Calculated properties

Q: What does r2SCAN+rVV10 give for rutile GeO2 (stress-free, space group P42/mnm) (remark: not checked against measurements)?
A: The mean germanium–ligand distance is 1.887 angstrom and the Ge effective coordination number is 6.